Computed values

Compound	Space group	System	Method	Remark	Result
In3RhIrTi3	P3	cobalt-for-rhodium substitution (Co_Rh), on 1 of 6 sublattice sites	hybrid DFT (HSE06)	doubtful: it includes the strain energy of another functional's geometry	ΔE_sub 1.89 eV
Zn2HgSSe2	Imm2	-	DFT (PBEsol)	-	bulk modulus 64 GPa